Computed values

Formula & System & Functional & Remark & In-Cl distance at the transition state (a bond that the reaction forms) [Å] & Chlorine–hydrogen separation in the transition state for the bond that breaks [Å] \\
\hline
fluorinated bixbyite In$_{2}$O$_{3}$(111), with 10.1 F per nm² & etch step *InF4 + HCl(g) → *InF4-Cl + H (on 1 F) (HCl splitting its H-Cl bond), periodic slab with a lateral area of 1.78 nm² & r²SCAN+rVV10 & the surface has many forms, and lower ones may exist & 2.69 & 1.33 \\